DFT results

Mo2GeSi3 [Amm2], (010) surface, 4.6 Å film by PBEsol -> density of states N(E) averaged over approximately E$_F$ ± 0.2 eV 0.684 states/eV per atom
monoclinic Ti$_3$VO$_8$ [Cm, #8] by SevenNet-0 (machine-learned potential) -> Voigt–Reuss–Hill shear modulus 49.89 GPa, VRH-averaged elastic modulus E 135.9 GPa, VRH Poisson's ratio 0.362, speed of sound (longitudinal, polycrystalline) 7.946 km/s, isotropic aggregate V$_S$ 3.691 km/s, elastic-constant Debye temperature T$_D$ 537.7 K